Calculated properties

compound	space group	theory	result
Mg5 Sc4 Zr4	#87	DFT (r2SCAN)	3d orbital population per Sc atom (occupied states) 1.9; band center ε_3d − EF of occupied Sc states -1.01 eV; 4d orbital population per Zr atom (occupied states) 3.3; band center ε_4d − EF of occupied Zr states -1.30 eV
Au1 F1 Te2	#8	r2SCAN+rVV10	5d orbital population per Au atom (occupied states) 9.5; band center ε_5d − EF of occupied Au states -5.00 eV; 5s orbital population per Te atom (occupied states) 1.9; band center ε_5s − EF of occupied Te states -11.63 eV; 5p orbital population per Te atom (occupied states) 3.8; band center ε_5p − EF of occupied Te states -3.47 eV